Simulation summary

When a neutral Ti vacancy (site 3 of 4) in Ti8N5 (P-4m2) (26-atom cell, Ti-rich) is calculated with r²SCAN, the formation enthalpy is 4.17 eV.
When a neutral sodium vacancy (V_Na) in CdNa2Cl4 (Pbam) (28-atom cell, from the pure elements) is calculated with MACE-MPA-0+D3(BJ) (machine-learned potential), the formation enthalpy is 4.00 eV.